SnPtSSeTe₂ (P3m1, trigonal), 1:1 superlattice by r2SCAN -> average DOS within approximately ±0.4 eV of the Fermi level 0.339 states/eV per atom
Ba₄BiSb (I4mm, tetragonal), 1:1 superlattice by PBEsol -> average DOS within approximately ±0.4 eV of the Fermi level 0.730 states/eV per atom
TaWN (P3m1, trigonal), 3:3 superlattice by LDA -> average DOS within approximately ±0.4 eV of the Fermi level 0.502 states/eV per atom
Ta3Nb3As2P4 (Pmm2), 2 + 2 superlattice by PBEsol -> average DOS within approximately ±0.4 eV of the Fermi level 0.235 states/eV per atom
CoPtCu (Imm2) by LAK (remark: doubtful: the average over energy may be far from the value at the Fermi level itself, and can even change the other way) -> average DOS within approximately ±0.4 eV of the Fermi level 0.604 states/eV per atom
WMo₂ (Fmmm, orthorhombic) by PBEsol -> average DOS within approximately ±0.4 eV of the Fermi level 0.589 states/eV per atom
Cu₄CoNiSn₂ (Amm2, orthorhombic), 1:1 superlattice by r2SCAN -> average DOS within approximately ±0.4 eV of the Fermi level 0.551 states/eV per atom
Sn3Ge (P-4m2) by PBE -> average DOS within approximately ±0.4 eV of the Fermi level 0.102 states/eV per atom
ordered Zr₀.₅Ti₀.₅N (P4/mmm, tetragonal), 1:1 superlattice by vdW-DF-cx -> average DOS within approximately ±0.4 eV of the Fermi level 0.425 states/eV per atom
TaWCN (Pmm2) by PBEsol -> average DOS within approximately ±0.4 eV of the Fermi level 0.119 states/eV per atom
AgLi₂Sb (Fm3̄m, cubic) by AM05 (remark: doubtful: the cell's symmetry or starting geometry may have kept it from a lower structure) -> average DOS within approximately ±0.4 eV of the Fermi level 0.244 states/eV per atom
TiNbCo₂Pt₂Al₂ (Pmmm, orthorhombic), 2:2 superlattice by LDA (VWN) (remark: doubtful: the average over energy may be far from the value at the Fermi level itself, and can even change the other way) -> average DOS within approximately ±0.4 eV of the Fermi level 1.002 states/eV per atom
Nb2NO (R-3m) by PBE -> average DOS within approximately ±0.4 eV of the Fermi level 0.556 states/eV per atom
TiGaAl2As4 (P-4m2) by rVV10 (remark: doubtful) -> average DOS within approximately ±0.4 eV of the Fermi level 0.412 states/eV per atom, spin polarisation near the Fermi level 74.17 %
NiPtPd₂Si₄ (Pm, monoclinic), 1:1 superlattice by r²SCAN+rVV10 -> average DOS within approximately ±0.4 eV of the Fermi level 0.264 states/eV per atom
ordered Zr₀.₅Ti₀.₅Se₂ (P3̄m1, trigonal) by r²SCAN+rVV10 -> average DOS within approximately ±0.4 eV of the Fermi level 0.191 states/eV per atom